Compound, Space group, System, Functional, Substitutional energy [eV]
TaW4Mo3, #47, "point defect Cr_Mo (site 1 of 2), substituted fraction x = 1/12", DFT (PBEsol), 0.42
Nb8As3P5, #38, "point defect Si_P (site 4 of 4), substituted fraction x = 1/10", DFT (PBEsol), 1.58